Computed values

crystal & symmetry & theory & remark & net magnetic moment [μB per atom] \\
\hline
MnP2O7 & C2/m, monoclinic & r2SCAN+U & - & 0.00 \\
Cs2Zn3TeS3 & P21/c & HSEsol & - & 0.00 \\
Pr2SnS5 & Pbam, orthorhombic & DFT-PBE & 4f moments left out & 0.00 \\
KPdF3 & Pnma, orthorhombic & DFT-r2SCAN & - & 0.40 \\